DFT results

| Compound | Symmetry | Functional | Result |
|---|---|---|---|
| tetragonal Ca$_{2}$Ni$_{4}$PtGe$_{3}$ | P$\bar{4}$m2, No. 115 | r2SCAN meta-GGA | shear modulus 32.8 GPa; Young's modulus 90.0 GPa; Poisson ratio 0.37; density 7.46 g/cm³; hydrostatic bulk modulus 115 GPa; universal anisotropy index 0.58 |
| monoclinic Ba$_{4}$YbRu$_{3}$O$_{12}$ | Cm, No. 8 | HSE06 hybrid DFT | calculated least direct gap 1.61 eV |
| hexagonal Li$_{4}$MgGa | P6/mmm, No. 191 | r2SCAN meta-GGA | nearest neighbours (Li–Li) 2.51 Å; nearest neighbours (Mg–Ga) 2.80 Å |
| K4Ti3S14 | C2/c | r2SCAN meta-GGA | energy above hull 0.0 meV/atom; cohesive energy 3.96 eV/atom; density 2.44 g/cm³ |
| orthorhombic Mg$_{5}$Rh$_{6}$As | Immm, No. 71 | r2SCAN meta-GGA | resistivity times mean free path along worst axis 18.2 ×10⁻¹⁶ Ω m² |
| trigonal Gd$_{2}$YN$_{3}$ | P$\bar{3}$m1, No. 164 | r2SCAN meta-GGA | colour CIELAB (L*) 59; colour CIELAB (a*) 1; colour CIELAB (b*) 2; colour CIELAB (C*) 2 |
| tetragonal SrPd$_{2}$Au$_{4}$ | I4/mmm, No. 139 | r2SCAN meta-GGA | interband ε2 (0.5 eV) 39; interband ε2 (0.75 eV) 46; interband ε2 (1 eV) 41; interband ε2 (1.25 eV) 33; interband ε2 (1.5 eV) 24; interband ε2 (2 eV) 18 |
| monoclinic Mg$_{4}$NF$_{5}$ | C2/m, No. 12 | r2SCAN shifted to the HSE06 gap | refractive index at 589 nm (at 40° from a) 1.53; refractive index at 589 nm (along b) 1.54; refractive index at 589 nm (at 24° from c) 1.55 |
| orthorhombic CsCaGaS$_{3}$ | Cmcm, No. 63 | r2SCAN+rVV10 | mean Bader charge (Cs) 0.83 e; mean Bader charge (Ca) 1.51 e; mean Bader charge (Ga) 1.22 e; mean Bader charge (S) -1.19 e |
| trigonal Ba$_{3}$CoRu$_{2}$O$_{9}$ | P$\bar{3}$m1, No. 164 | r2SCAN+U shifted to the HSE06 gap | refractive index at 589 nm (across c) 3.12; refractive index at 589 nm (along c) 3.17 |
| Au4In3Ga4 | Immm | r2SCAN meta-GGA | volume 20.1 Å³ per atom |
| La3Y3Au4 | Amm2 | r2SCAN meta-GGA | net spin moment (with spin-orbit coupling) 0.44 μB per formula unit |
| hexagonal Th$_{2}$AuSi$_{3}$ | P$\bar{6}$m2, No. 187 | r2SCAN meta-GGA | permittivity at 633 nm (ε1) 0.77; permittivity at 633 nm (ε2) 23 |
| tetragonal Sc$_{2}$TaRh$_{5}$B$_{2}$ | P4/mbm, No. 127 | r2SCAN meta-GGA | volume 13.7 Å³ per atom |
| AgTaTeO6 | P-31c | r2SCAN meta-GGA | energy of formation -1.64 eV per atom |
| Cd8Te7Se | F-43m | r2SCAN+rVV10 | electrons per atom (filled shells, Cd 4d) 10; band centre from the valence band top (filled shells, Cd 4d) -8.30 eV; electrons per atom (filled shells, Te 5s) 1.9; band centre from the valence band top (filled shells, Te 5s) -10.75 eV; electrons per atom (filled shells, Te 5p) 5.1; band centre from the valence band top (filled shells, Te 5p) -1.97 eV |